Within DFT-PBE, zirconium cobalt bismuth antimonide (Zr2Co2BiSb) (P-4m2) (remark: doubtful: it includes the strain energy of another functional's geometry) is found to have a mixing energy relative to ZrCoBi and ZrCoSb in the F-43m structure of 3.713 meV/atom.